At the HSE level, Y6AsP4Bi (space group C2/m) shows a computed band gap Eg of 0.0 eV.